Simulation summary

We ran r²SCAN on Sc on Si's site next to vanadium (V, which isn't a vacancy) on Si's site in 4H-SiC (P63mc) (on the quasi-cubic site of Si and the quasi-cubic site of Si, net spin 1 μB at charge -1 and 2 μB at charge -2) (remark: the pair isn't bound at some charges; such energies were too low in their lab check) and found that its vertical electron photoionization energy of the defect in charge state -2 is 0.48 eV and its vertical emission energy for recombination of a valence band hole with the defect in charge state -2 is 2.13 eV.
When Nb at the Hf position paired with a H interstitial defect (Nb<sub>Hf</sub>–H<sub>i</sub>) in baddeleyite-type hafnium dioxide (net spin 1 μB at charge +1 and 0 μB at charge 0, in a metastable form at charge +1) is calculated with HISS (remark: a lower electronic state was found; such values missed their lab check), the vertical electron photoionization energy of the defect in charge state 0 is 5.56 eV.
We ran HISS on C at the O position (CO) in monoclinic zirconium oxide (on the O site with 3 Zr neighbours at a mean 2.09 Å, net spin 1 μB at charge +3 and 2 μB at charge +2) (remark: it has rearranged away from the named sites; one charge is never the lowest (negative U); the spin is unsure; such values missed their lab check) and found that its vertical electron photoionization energy of the defect in charge state +2 is 4.80 eV.
When a vacant Y site (VY) in bixbyite yttrium(III) oxide (on the Y site with 6 O neighbours at a mean 2.28 Å, net spin 2 μB at charge +1 and 1 μB at charge 0) is calculated with r²SCAN (remark: the host also self-traps holes; such energies were too low in their lab check), the vertical photoionization energy for hole emission from charge state +1 is 0.88 eV.
We ran HISS on Zn at a substitutional site paired with a C interstitial defect (Zn<sub>Si</sub>–C<sub>i</sub>) in elemental silicon (Si) (net spin 1 μB at charge -1 and 0 μB at charge -2, in a metastable form at charge -1) (remark: the same atoms are lower as another defect; such values missed their lab check) and found that its vertical electron photoionization energy of the defect in charge state -2 is 0.30 eV, its vertical emission energy for recombination of a valence band hole with the defect in charge state -2 is 1.12 eV and its vertical photoionization energy for hole emission from charge state -1 is 1.38 eV.
When Sr at the Hf position (SrHf) in ordered Hf<sub>0.5</sub>Zr<sub>0.5</sub>O<sub>2</sub> (#7) (net spin 1 μB at charge +1 and 0 μB at charge 0) is calculated with HSE06 (remark: the same atoms are lower as another defect; the host also self-traps holes; such energies were too low in their lab check), the vertical photoionization energy for hole emission from charge state +1 is 2.19 eV.
We ran HISS on Ga at the Al position paired with a vacant O site (GaAl–VO) in corundum (aluminium oxide) (net spin 1 μB at charge -1 and 0 μB at charge -2) (remark: such values missed their lab check) and found that its vertical electron photoionization energy of the defect in charge state -2 is 3.05 eV and its vertical emission energy for recombination of a valence band hole with the defect in charge state -2 is 6.40 eV.
We ran DD-r²SCAN on As at the O position (AsO) in bixbyite indium sesquioxide (net spin 0 μB at charge +3 and 1 μB at charge +2, in a metastable form at charge +3) (remark: it has rearranged away from the named sites; a lower electronic state was found; one charge is never the lowest (negative U); such values missed their lab check) and found that its vertical electron photoionization energy of the defect in charge state +2 is 3.36 eV.
We ran HSE06 on Sb on Si's site in Si2N2O (Cmc21) (net spin 0 μB at charge -1 and 1 μB at charge -2) (remark: one charge is never the lowest (negative U); the same atoms are lower as another defect; such energies were too low in their lab check) and found that its vertical electron photoionization energy of the defect in charge state -2 is 2.48 eV and its vertical emission energy for recombination of a valence band hole with the defect in charge state -2 is 4.11 eV.
When Mg on Si's site next to P on Si's site in α-quartz SiO2 (P3221) (net spin 1 μB at charge -2 and 0 μB at charge -3) is calculated with DD-r²SCAN (remark: one charge is never the lowest (negative U); the pair isn't bound at some charges; an unsure charge correction; such values missed their lab check), the vertical electron photoionization energy of the defect in charge state -3 is 5.09 eV and the vertical emission energy for recombination of a valence band hole with the defect in charge state -3 is 5.49 eV.
We ran r²SCAN on Mn at the Ti position (MnTi) in anatase titanium(IV) oxide (#141) (net spin 4 μB at charge -1 and 5 μB at charge -2) (remark: one charge would lose its carrier to a band; such energies were too low in their lab check) and found that its vertical electron photoionization energy of the defect in charge state -2 is 0.79 eV.
We ran DD-r²SCAN on Ga at the Al position paired with a vacant N site (GaAl–VN) in aluminium nitride (AlN) (net spin 0 μB at charge -1 and 1 μB at charge -2, in a metastable form at charge -1) (remark: a lower electronic state was found; such values missed their lab check) and found that its vertical electron photoionization energy of the defect in charge state -2 is 1.86 eV, its vertical emission energy for recombination of a valence band hole with the defect in charge state -2 is 4.79 eV and its vertical photoionization energy for hole emission from charge state -1 is 6.64 eV.
When W at the In position paired with a F interstitial defect (W<sub>In</sub>–F<sub>i</sub>) in indium gallium zinc oxide (InGaZnO<sub>4</sub>) (#10) (with its cations ordered, on the In site with 6 O neighbours at a mean 2.19 Å, net spin 0 μB at charge +2 and 1 μB at charge +1, in a metastable form at charge +1) is calculated with r²SCAN (remark: such energies were too low in their lab check), the vertical electron photoionization energy of the defect in charge state +1 is 1.19 eV and the vertical emission energy for recombination of a valence band hole with the defect in charge state +1 is 0.60 eV.
When B at the Si position paired with C at the Si position (BSi–CSi) in β-trisilicon tetranitride (#176) (net spin 0 μB at charge -1 and 1 μB at charge -2) is calculated with DD-r²SCAN (remark: the pair isn't bound at some charges; such values missed their lab check), the vertical electron photoionization energy of the defect in charge state -2 is 3.42 eV and the vertical emission energy for recombination of a valence band hole with the defect in charge state -2 is 3.53 eV.
We ran HSE06 on a vacant As site paired with a H interstitial defect (Va<sub>As</sub>–H<sub>i</sub>) in gallium monoarsenide (GaAs) (net spin 1 μB at charge -1 and 0 μB at charge -2) (remark: one charge is never the lowest (negative U); the same atoms are lower as another defect; such energies were too low in their lab check) and found that its vertical electron photoionization energy of the defect in charge state -2 is 0.73 eV and its vertical emission energy for recombination of a valence band hole with the defect in charge state -2 is 0.62 eV.
When a vacancy of O in wurtzite BeO (P63mc) (net spin 0 μB at charge -2 and 1 μB at charge -3) is calculated with HSE06 (remark: a lower electronic state was found; one charge is never the lowest (negative U); such energies were too low in their lab check), the vertical electron photoionization energy of the defect in charge state -3 is 2.89 eV and the vertical emission energy for recombination of a valence band hole with the defect in charge state -3 is 6.67 eV.